Simulation summary

Calculations on the gas-phase dissociative electron attachment e⁻ + tBuNH2 → tBu + NH2⁻ (parent molecule: tert-butylamine) with ωB97M-V//ωB97X-D3(BJ) (remark: not checked against measurements) yield a thermodynamic energy threshold E_thr at 0 K of 2.92 eV.
With r2SCAN-D4//ωB97X-D3(BJ), we obtain for the gas-phase dissociative ionization e⁻ + ZrH(NHMe)3 → Zr(NHMe)3 + H⁺ + 2 e⁻ (remark: not checked against measurements) a thermodynamic energy threshold E_thr at 0 K of 16.66 eV.
Calculations on the gas-phase dissociative electron attachment e⁻ + SeHPh → SePh⁻ + H with r2SCAN-D4//ωB97X-D3(BJ) (remark: not checked against measurements) yield a thermodynamic energy threshold E_thr at 0 K of 0.78 eV.
Calculations on the gas-phase dissociative electron attachment e⁻ + MoOF4 → MoF4 + O⁻ with ωB97M-V//ωB97X-D3(BJ) (remark: not checked against measurements; unsure, as CCSD(T) disagrees) yield a thermodynamic energy threshold E_thr at 0 K of 4.10 eV.
Calculations on the gas-phase dissociative electron attachment e⁻ + SnCl4(SMe2) → SnCl4⁻ + Me2S with r2SCAN-D4//ωB97X-D3(BJ) (remark: not checked against measurements) yield a thermodynamic energy threshold E_thr at 0 K of -2.03 eV.
With PBE0-D3(BJ)//ωB97X-D3(BJ), we obtain for the gas-phase ion-pair formation e⁻ + ZnEt(OiPr) → Zn(OiPr)⁻ + C2H5⁺ + e⁻ (remark: not checked against measurements) a thermodynamic energy threshold E_thr at 0 K of 9.35 eV.
With PBE0-D3(BJ)//ωB97X-D3(BJ), we obtain for the MnOCl + Cl⁻ channel of DEA to gaseous MnOCl2 (remark: not checked against measurements) a thermodynamic energy threshold E_thr at 0 K of -0.69 eV.
With B2GP-PLYP-D3(BJ)//ωB97X-D3(BJ), we obtain for dissociative ionization of gaseous WF by electron impact to give W + F⁺ + 2 e⁻ (remark: not checked against measurements; a ground state's spin is unsure) a thermodynamic energy threshold E_thr at 0 K of 22.84 eV.
With CCSD(T)//ωB97X-D3(BJ), we obtain for the gas-phase dissociative electron attachment e⁻ + EtSH → CH3CHSH + H⁻ (parent molecule: ethanethiol) (remark: not checked against measurements) a thermodynamic energy threshold E_thr at 0 K of 3.25 eV.
With ωB97M-V//ωB97X-D3(BJ), we obtain for the gas-phase dissociative ionization e⁻ + SiCl(OMe)3 → Si(OMe)3⁺ + Cl + 2 e⁻ (remark: not checked against measurements) a thermodynamic energy threshold E_thr at 0 K of 11.21 eV.
With PBE0-D3(BJ)//ωB97X-D3(BJ), we obtain for the electron-induced heterolysis Bi(OH)2 → Bi(OH)⁺ + OH⁻ in the gas phase (remark: not checked against measurements) a thermodynamic energy threshold E_thr at 0 K of 8.92 eV.
Calculations on the gas-phase dissociative electron attachment e⁻ + Hdmpd → CH3C(CH)CH3 + CH3CCH2⁻ (parent molecule: 2,4-dimethyl-1,3-pentadiene) with CCSD(T)//ωB97X-D3(BJ) (remark: not checked against measurements) yield a thermodynamic energy threshold E_thr at 0 K of 4.07 eV.
With PBE0-D3(BJ)//ωB97X-D3(BJ), we obtain for the reaction CHFBrI(g) + e⁻ → CHBrI⁺(g) + F(g) + 2e⁻ a thermodynamic energy threshold E_thr at 0 K of 12.36 eV.
With B2GP-PLYP-D3(BJ)//ωB97X-D3(BJ), we obtain for the gas-phase dissociative ionization e⁻ + SiMe(NC4H8) → Si(NC4H8)⁺ + CH3 + 2 e⁻ (ligand: pyrrolidino) (remark: not checked against measurements) a thermodynamic energy threshold E_thr at 0 K of 9.20 eV.
With PBE0-D3(BJ)//ωB97X-D3(BJ), we obtain for the gas-phase electron-impact dissociative ionization GeHBr3 + e⁻ → Br⁺ + GeHBr2 + 2e⁻ (remark: not checked against measurements) a thermodynamic energy threshold E_thr at 0 K of 15.00 eV.
Calculations on the reaction FeH2(CO)(g) + e⁻ → FeH(CO)⁺(g) + H(g) + 2e⁻ with PBE0-D3(BJ)//ωB97X-D3(BJ) (remark: not checked against measurements; a ground state's spin is unsure) yield a thermodynamic energy threshold E_thr at 0 K of 9.57 eV.